Calculated properties

LaAg$_{2}$Sn$_{2}$(100) (I4/mmm, no. 139), 4.5 Å slab by DFT-LDA (remark: doubtful) => N(E) within ~0.2 eV of E$_{F}$ 0.371 states/eV per atom
Te$_{2}$Se (R3m, no. 160), neutral missing Te atom (6-fold site), 48-site supercell, μ_Te at the Te-rich limit by r2SCAN meta-GGA (remark: doubtful: it includes the strain energy of another functional's geometry) => energy of formation 0.54 eV
Ti$_{2}$NbSi$_{2}$ (P4/mbm, no. 127) by DFT (PBEsol) => reflectance R at λ = 589 nm 51.30 %, refractive index n (λ = 589 nm) 3.636, k (589 nm) 2.894, refractive index n (λ = 193 nm) 1.842, k (193 nm) 2.574
HfTiCr4 (F-43m), neutral Hf-on-Ti antisite, 24-atom cell, from the pure elements by MS-PBEl => energy of formation 0.12 eV